(110)-oriented KCsSiH6 surface [No. 216], 5.7 Å film by DFT (PBEsol) => ionization potential (IP) 4.17 eV
ZrBrCl, neutral Br-on-Cl antisite in a sheet, 36-atom cell by hybrid DFT (HSE06) => ionization potential (IP) 4.77 eV
Mo4WS4Se6, Te on the Se site (Te_Se) (site 1 of 6) in a sheet, 1 in 12 by MS1 (remark: doubtful) => ionization potential (IP) 5.71 eV
ZrS2Br2, Sb substituting for S (site 1 of 2) in a sheet, 8.33% Sb by WC (remark: doubtful) => ionization potential (IP) 5.45 eV